{"formula": "trigonal AlInMgS6Si", "sg": "P31", "xc": "a learned potential, on a structure that the potential relaxed and DFT didn't", "MLIP-relaxed volume (no DFT relaxation) [Å3/atom]": 21.94, "E_f (MLIP energy and geometry, not DFT-relaxed) [eV/atom]": -1.083, "machine-learned force field energy above the hull of competing phases (MLFF-optimised geometry, not optimised by DFT) [meV per atom]": 39}
{"formula": "KNaTc2O6", "sg": "P4/mmm", "xc": "a learned potential, on a structure that the potential relaxed and DFT didn't", "MLIP-relaxed volume (no DFT relaxation) [Å3/atom]": 11.29, "E_f (MLIP energy and geometry, not DFT-relaxed) [eV/atom]": -1.676, "machine-learned force field energy above the hull of competing phases (MLFF-optimised geometry, not optimised by DFT) [meV per atom]": 24}
{"formula": "monoclinic BHMnO4", "sg": "P21", "xc": "a learned potential, on a structure that the potential relaxed and DFT didn't", "MLIP-relaxed volume (no DFT relaxation) [Å3/atom]": 7.64, "E_f (MLIP energy and geometry, not DFT-relaxed) [eV/atom]": -1.868, "machine-learned force field energy above the hull of competing phases (MLFF-optimised geometry, not optimised by DFT) [meV per atom]": 130}
{"formula": "orthorhombic NbPd3Te3", "sg": "Cmcm", "xc": "a learned potential, on a structure that the potential relaxed and DFT didn't", "MLIP-relaxed volume (no DFT relaxation) [Å3/atom]": 20.46, "E_f (MLIP energy and geometry, not DFT-relaxed) [eV/atom]": -0.281, "machine-learned force field energy above the hull of competing phases (MLFF-optimised geometry, not optimised by DFT) [meV per atom]": 194}
{"formula": "orthorhombic GeHgMnO4", "sg": "Pnma", "xc": "a learned potential, on a structure that the potential relaxed and DFT didn't", "MLIP-relaxed volume (no DFT relaxation) [Å3/atom]": 13.28, "E_f (MLIP energy and geometry, not DFT-relaxed) [eV/atom]": -1.572, "machine-learned force field energy above the hull of competing phases (MLFF-optimised geometry, not optimised by DFT) [meV per atom]": 73}
{"formula": "orthorhombic Ni2O5Sr2", "sg": "Pbam", "xc": "a learned potential, on a structure that the potential relaxed and DFT didn't", "MLIP-relaxed volume (no DFT relaxation) [Å3/atom]": 12.01, "E_f (MLIP energy and geometry, not DFT-relaxed) [eV/atom]": -1.966, "machine-learned force field energy above the hull of competing phases (MLFF-optimised geometry, not optimised by DFT) [meV per atom]": 98}
{"formula": "tetragonal H5NiTa4", "sg": "P-4m2", "xc": "a learned potential, on a structure that the potential relaxed and DFT didn't", "MLIP-relaxed volume (no DFT relaxation) [Å3/atom]": 9.54, "E_f (MLIP energy and geometry, not DFT-relaxed) [eV/atom]": -0.129, "machine-learned force field energy above the hull of competing phases (MLFF-optimised geometry, not optimised by DFT) [meV per atom]": 63}
{"formula": "triclinic AuF7Ru", "sg": "P-1", "xc": "a learned potential, on a structure that the potential relaxed and DFT didn't", "MLIP-relaxed volume (no DFT relaxation) [Å3/atom]": 14.89, "E_f (MLIP energy and geometry, not DFT-relaxed) [eV/atom]": -1.315, "machine-learned force field energy above the hull of competing phases (MLFF-optimised geometry, not optimised by DFT) [meV per atom]": 32}